crystal, space group, system, functional, theoretical band gap [eV], measured
K2CaIBr3, Cm, "+3% uniaxial strain along [010], other dimensions held", HSE, 4.6, -
Ag2SiTeO6, R3, -, r2SCAN+rVV10, 1.2, -
CsRb2PF6, R3, -, revTPSS, 5.0, -
Mg2HgZnTe4, Pmm2, "+1.6% biaxial strain in (100), no Poisson relaxation", GGA-PBEsol, 0.8, -
CaAl2O4, Cmcm, -, DSH, 7.9, -
silver aluminium oxide, P6_3/mmc, +1% strain applied along the [0001] axis, HSE, 2.8, "unstrained AgAlO2 (orthorhombic β, Pna21): band gap 2.95 eV"
CeCoGe3, I4mm, +1% strain applied along the [100] axis, HSE, 0.0, "unstrained CeCoGe3 (BaNiSn3 type, I4mm): band gap 0 eV (a metal, no gap)"
Al2BiAsTe4, P2/m, -, HSE, 0.0, -
GdSc5TeO12, P1, -, HSE, 5.3, -
Ti2MoC, C2/m, -, rev-vdW-DF2, 0.0, -
RuAl3, Cmcm, constrained to the NiAl3 lattice, LDA, 0.0, -
Cs2SrOsO6, Fm-3m, constrained to the Rb2SrOsO6 lattice, HSE, 2.3, -
Na2ThAs2, P-3m1, -, HSE, 1.8, -
C54 TiSi2, Fddd, -, TM, 0.0, "band gap 0 eV (face-centred orthorhombic, a metal, no gap)"
Na2MgZrS4, P2/m, -, DSH, 2.6, -
Li2BaSbP, I4mm, -, M11, 4.5, -